Calculated properties

PBE0-D3(BJ) on r²SCAN+rVV10 geometries gives the reaction Si-C + NH3 → Si-NH2 + H-C of one molecule with one Si-C bond in SiOCN glass (H atomic fraction 11%, model stoichiometry Si40O40N18C10H14) (at one 1.84 Å bond picked as typical, with the attacked Si bonded to 1 O and 3 C, and the leaving C to 2 H and 2 Si at angles of 105°, 109° and 114° to the bond) (remark: the glass is a bond-switching model) a calculated band gap at Γ of the host cell before the molecule is added of 6.46 eV, a calculated supercell band gap at Γ with the unreacted molecule nearby of 6.30 eV, a calculated Eg (Γ point, TS) of 5.44 eV and a calculated zone-centre energy gap of the cell at the product geometry of 6.49 eV.